First-principles data

We ran r2SCAN on MnFe2As3 (manganese iron arsenide) [Cmc2_1, orthorhombic] and found that its mean atomic volume is 15 Å³ per atom. When Tl [Im-3m, cubic] is calculated with r2SCAN, the mass density is 11.28 g/cm^3, the energy above the convex hull of competing phases is 5 meV atom⁻¹, the atomization energy per atom is 2.08 eV/atom and the DOS(E_F) is 0.445 per eV per atom. As measured, Tl (Im-3m) has a density of 11.75 g/cm³ (β, bcc, high-temperature phase, actual measurement temperature unclear). As measured, Tl (P63/mmc) has a cohesive energy of 180.4 kJ/mol. When Cs2CoGaO4 (cesium cobalt gallium oxide) [C2, monoclinic] is calculated with r2SCAN+U, the mean atomic volume is 18 Å³ per atom. When Ti2GeO6 [C2/m, monoclinic] is calculated with HSE06, the mean atomic volume is 10 Å³ per atom.